Simulation summary

## gaseous bis(diethylamino)silane (SiH2(NEt2)2), C atom (bonded to 3 H and C; one of 4 alike), isolated-molecule calculation
r2SCAN ΔSCF on r2SCAN+rVV10 geometries results
core-level C 1s binding energy (from the vacuum level, calibrated to one measured line): 290.20 eV
core-level C 1s binding-energy shift (relative to C bonded to 4 H in gaseous CH4): -0.64 eV
initial-state part of the C 1s shift (relative to C bonded to 4 H in gaseous CH4): 0.16 eV
final-state (screening) part of the C 1s shift (relative to C bonded to 4 H in gaseous CH4): -0.80 eV

## adsorbate-free Co (0001) facet, C atom (in C6H15NSi; bonded to 3 H and C; one of 4 alike) of reacted SiH3(NiPr2) (split into C6H15NSi (on Co) and 2 × H (on Co)), adsorption density 1.19 nm⁻²
r2SCAN ΔSCF on r2SCAN+rVV10 geometries results
remark: its lab check passed, but had no case like this; other products may be lower; the hole is probably overscreened in this small cell; a charge-transfer final state, so the main line may lie higher
core-level C 1s binding energy (from the Fermi level, calibrated to one measured line): 285.32 eV

## amorphous SiO$_{2}$ surface at a coverage of 4.1 Si-CH$_{3}$ groups per nm², surface C atom (bonded to 3 H, and to O of the adsorbate; 2.7 Å above the adsorbate-free surface's top heavy atom) beside reacted RuO4 (turned into CH3O4Ru (with CH3 from the slab, on Si)), adsorption density 0.69 nm⁻²
r2SCAN ΔSCF on r2SCAN+rVV10 geometries results
remark: its lab check passed, but had no case like this; one small patch, and a learned potential made the glass; other products may be lower
core-level C 1s binding energy (from the vacuum level of the adsorbate-free surface, calibrated to one measured line): 291.54 eV

## gaseous acetic acid (AcOH), C atom (bonded to 3 H and C), isolated-molecule calculation
r2SCAN ΔSCF on r2SCAN+rVV10 geometries results
core-level C 1s binding energy (from the vacuum level, calibrated to one measured line): 291.58 eV
core-level C 1s binding-energy shift (relative to C bonded to 4 H in gaseous CH4): 0.74 eV
initial-state part of the C 1s shift (relative to C bonded to 4 H in gaseous CH4): 1.05 eV
final-state (screening) part of the C 1s shift (relative to C bonded to 4 H in gaseous CH4): -0.31 eV

## bare Mo(110), C atom (bonded to 2 H and 2 C) of intact adsorbed Si(nPr)Cl3, coverage 0.89 per nm²
RPBE ΔSCF on r2SCAN+rVV10 geometries results
remark: its lab check passed, but had no case like this; at best metastable, as a reacted form is lower
core-level C 1s binding energy (from the Fermi level, calibrated to one measured line): 285.34 eV

## Si$_{3}$N$_{4}$(0001) (β phase, NH$_{2}$: 6.0 nm⁻², NH: 6.0 nm⁻²), C atom (in C9H24HfN3; bonded to 3 H and N; C-N 1.45 Å) of the adsorbed product of the step N-H* + Hf(NEtMe)4 → N-Hf(NEtMe)3* + HNEtMe, adsorption density 0.67 nm⁻²
r2SCAN ΔSCF on r2SCAN+rVV10 geometries results
remark: its lab check passed, but had no case like this; the product may have lower forms
core-level C 1s binding energy (from the vacuum level of the adsorbate-free surface, calibrated to one measured line): 289.49 eV

## pristine NiSi(010) in the Pnma setting with b as the smallest lattice parameter, C atom (bonded to O and W, and to Si of the surface) of intact adsorbed W(CO)6, adsorption density 0.89 nm⁻²
PBEsol ΔSCF on r2SCAN+rVV10 geometries results
remark: its lab check passed, but had no case like this; the thin slab distorts; the surface is metastable, as it has a lower form; a bond of the surface opens
core-level C 1s binding energy (from the Fermi level, calibrated to one measured line): 284.53 eV

## adsorbate-free Ru (0001) facet, C atom (in C4H11OSi; bonded to 3 H and Si, and to Ru of the surface) of reacted SiMe3(OEt) (split into C4H11OSi (on Ru) and CH3 (on Ru)), adsorption density 0.99 nm⁻²
PBEsol ΔSCF on r2SCAN+rVV10 geometries results
remark: its lab check passed, but had no case like this; other products may be lower
core-level C 1s binding energy (from the Fermi level, calibrated to one measured line): 283.59 eV